DFT results

compound & symmetry & method & formation enthalpy [eV atom⁻¹] \\
\hline
V$_5$RuGe$_2$ & P$\bar{4}$m2 & BEEF-vdW & -0.4 \\